{"formula": "C2H7ClN4O4S", "sg": "P-1", "xc": "r2SCAN+D3(BJ)", "E_form [eV atom⁻¹]": -0.28}
{"formula": "Co2Ni3Pt5Cu6", "sg": "P1", "case": "P1-type order, 59% pairs of dissimilar atoms", "xc": "r²SCAN", "E_form [eV atom⁻¹]": -0.05}